Calculated properties

Q: What does LAK on r²SCAN geometries give for Nb-substituted R3m InGaZnO4 (In-site fraction 6.25%, dopant density 7.7×10²⁰ cm⁻³) (Ga–Zn layer-segregated crystal, periodically repeated neutral dopant, fixed undoped r2SCAN cell, 3m-symmetric site, no spin–orbit coupling) (remark: not checked against measurements; another form is close in energy, and other methods may prefer it)?
A: The energy shift upon doping of the lowest majority-spin level of the split conduction band minimum is 0.003 eV, the spectral weight (lowest level of the split CB edge, majority spin) is 88 %, the shift ΔE of the second-lowest CBM-derived majority-spin level upon doping is 0.322 eV and the SW of the second-lowest conduction-band-edge sublevel, majority spin is 11 %.